{"compound": "CdO₇PbTa₂", "space_group": "#74", "method": "DFT-HSE06", "Pb₂Ta₂O₇–Cd₂Ta₂O₇ mixing energy (Fd3̄m endmembers as reference) [meV atom⁻¹]": -32.74}
{"compound": "RuZn₃Zr₂", "space_group": "#166", "system": "neutral point defect V_Zn, 24 atoms per supercell", "method": "DFT-r2SCAN", "mean radial shift ⟨Δr⟩ of the defect's first neighbours (negative if inward) [Å]": -0.070, "maximum displacement of a host atom from its unrelaxed position [Å]": 0.123}
{"compound": "Al₅Sb₃Te₃", "space_group": "#6", "system": "point defect Br_Te (2-fold site), site fraction 1/9", "method": "r²SCAN+rVV10", "remark": "doubtful", "substitution energy E_sub [eV]": 0.01}
{"compound": "C₆GeSi₅Sn₂", "space_group": "#8", "system": "point defect Ga_Si (site 2 of 5), x_Ga = 20%", "method": "DFT-PBEsol", "DOS near EF (about ±0.4 eV) [states/eV per atom]": 0.156}
{"compound": "Ag₃Cd₂HgP₃S₁₂", "space_group": "#5", "method": "DFT (LDA)", "remark": "doubtful: it includes the strain energy of another functional's geometry", "formation enthalpy [eV atom⁻¹]": -0.36}
{"compound": "InBi", "space_group": "P4/nmm", "system": "Lu substituting for In, 12.5% Lu", "method": "DFT-PBEsol", "lattice constant a [Å]": 4.959, "unit-cell edge length c [Å]": 4.692, "average bond length at the dopant site (12 nearest neighbors) [Å]": 3.438, "change in cell volume per atom [%]": -1.163}
{"compound": "Ga₂In₂P₃Sb", "space_group": "#8", "method": "DFT-r2SCAN", "volume per atom [Å^3/atom]": 25.1}
{"compound": "Sn₂SrTe₃", "space_group": "#12", "system": "(0 1 0) slab, 13.7 Å slab", "method": "DFT-HSE06", "calculated VBM–CBM gap [eV]": 0.48}
{"compound": "AsSc₄Te₄", "space_group": "#12", "system": "neutral point defect V_Sc (next to 2 As and 4 Te), supercell size: 27 atoms, reference: pure elements", "method": "PET-MAD-S 1.6 (machine-learned potential)", "energy of formation [eV]": 2.82}
{"compound": "CdClI", "system": "point defect F_Cl in a sheet, site fraction 1/12", "method": "DFT (LDA)", "remark": "doubtful", "E_vac − E_VBM [eV]": 6.23}
{"compound": "Al₂GaN₃", "space_group": "#129", "system": "neutral point defect Al_Ga, supercell size: 48 atoms, reference: pure elements", "method": "DFT-HSE06", "remark": "doubtful: it includes the strain energy of another functional's geometry", "energy of formation [eV]": -2.56}
{"compound": "AsO₅Ta", "space_group": "#85", "system": "(1 0 0) slab, 13.3 Å slab", "method": "OFR2", "E_vac − E_VBM [eV]": 7.65}
{"compound": "Na2SO3", "space_group": "P-3", "system": "neutral O interstitial, 36-atom cell, from the pure elements", "method": "DFT-HSE06", "remark": "doubtful: it includes the strain energy of another functional's geometry", "energy of formation [eV]": -2.48}
{"compound": "KLiMgO₂", "space_group": "#12", "system": "(1 1 0) slab, 9.5 Å slab", "method": "DFT-HSE06", "average nearest-neighbour interatomic distance [Å]": 1.999, "vertical distance between the film's topmost and bottommost nuclei [Å]": 9.047, "smallest interatomic separation [Å]": 1.726}
{"compound": "Rb2ZrBr5Cl", "space_group": "I4mm", "method": "DFT (LDA)", "remark": "doubtful", "reciprocal of the direction-averaged inverse hole effective mass [m_e]": 0.865}
{"compound": "SrMgGaGe2", "space_group": "I-4m2", "system": "neutral Mg vacancy, 25-atom cell", "method": "DFT-HSE06", "DOS near EF (about ±0.4 eV) [states/eV per atom]": 0.315}
{"compound": "CdIn₄La₄Mg₄Zn₃", "space_group": "#215", "method": "DFT-HSE06", "formation enthalpy [eV atom⁻¹]": -0.39}
{"compound": "Mo₃SeTe₇V", "space_group": "#156", "system": "point defect Br_Te (site 6 of 7), site fraction 1/21", "method": "TM", "remark": "doubtful: it includes the strain energy of another functional's geometry", "substitution energy E_sub [eV]": -0.56}
{"compound": "rhombohedral Sb", "space_group": "#166", "system": "point defect Y_Sb, x_Y = 3.12%", "method": "DFT-r2SCAN", "DOS near EF (about ±0.4 eV) [states/eV per atom]": 0.170}
{"compound": "LaPd2Al2", "space_group": "P4/nmm", "method": "DFT-r2SCAN", "DOS near EF (about ±0.4 eV) [states/eV per atom]": 0.678}
{"compound": "SnGe2Si2", "space_group": "C2/m", "system": "(100) surface, 10.1 Å film, hydrogen-capped", "method": "DFT-r2SCAN", "excess energy per unit surface area vs. the bulk and free H₂ molecules [J/m^2]": 0.329}
{"compound": "SrSeO4", "space_group": "I41/a", "system": "(001) surface, 12.1 Å film", "method": "DFT-PBEsol", "surface formation energy [J/m^2]": 0.40}
{"compound": "CdO", "space_group": "#223", "system": "(1 1 1) slab, 5.4 Å slab", "method": "DFT-r2SCAN", "E_vac − E_VBM [eV]": 5.94}
{"compound": "L12 Fe₃Ge", "system": "point defect Ag_Fe, site fraction 1/24", "method": "PET-OMat-S (machine-learned potential)", "substitution energy E_sub [eV]": 1.55}